compound	symmetry	case	functional	remark	change in work of separation per B solute atom vs. the undoped crystal, without surface relaxation [eV]	peak cohesive stress in unrelaxed cleavage, approximated by the stress at r2SCAN's peak-stress opening [GPa]	relative change in peak traction compared with the pure crystal, estimated at the r2SCAN peak opening [%]
Ir	#225	cleavage through a sheet of interstitial B in the (111) plane, 3.91 B atoms/nm² (1 per 4 primitive surface cells), charge-neutral supercell, cleaved between atomic layers 2.22 Å apart	r2SCAN+rVV10 on r2SCAN geometries	not checked against measurements	-1.01	38.2	-15.3
CoSi2	#225	cleavage through a sheet of B on Si sites in the (111) plane, fluorite-type structure, 2.05 B per nm² (1 per 4 primitive surface cells), charge-neutral cell, cleaved between atomic planes 1.53 Å apart, Si-terminated on both sides	RPBE on rescaled r2SCAN geometries	not checked against measurements	0.59	26.3	4.5